Computed values

tetragonal MgHgSi2P4 (I-4), at T = 600 K | r2SCAN | phonon frequency below which 50% of the heat is carried for a grain size of 100 nm: 114 cm-1 | phonon frequency below which 90% of the heat is carried for a grain size of 100 nm: 254 cm-1
orthorhombic C4H14F5N2Sc (Ibam) | HSE06 | high-frequency relative permittivity: 2.23 | real part of the refractive index: 1.49 | birefringence: 0.017 | below-bandgap Fresnel reflectance: 0.039 | electronic polarizability: 14.7 Å³ per formula unit
hexagonal BaCuSb (P6_3/mmc), conduction-band electrons | r2SCAN + spin-orbit coupling (remark: The undoped crystal's own electrons and holes change the coefficient by 10 μV/K or more up to 10²⁰ per cm³ at 300 K, up to 10²⁰ at 600 K and up to 10²¹ at 900 K, and the second set's often at heavier doping and lower temperature too. Those values, of which some even have their sign reversed, hang on the overlap, and on giving electrons and holes the same relaxation time. r2SCAN can close a real gap. HSE06 gives these bands no gap) | Seebeck coefficient S at T = 900 K and doping concentration 1e+18 cm⁻³: 3 uV/K | Seebeck coefficient S at T = 900 K and doping concentration 1e+19 cm⁻³: 0 uV/K | Seebeck coefficient S at T = 900 K and doping concentration 1e+20 cm⁻³: -30 uV/K | Seebeck coefficient S at T = 900 K and doping concentration 1e+21 cm⁻³: -104 uV/K
orthorhombic Y3SiTe2 (Immm) | PBEsol + spin-orbit coupling | high-energy cut-off of the phonon spectrum: 39 meV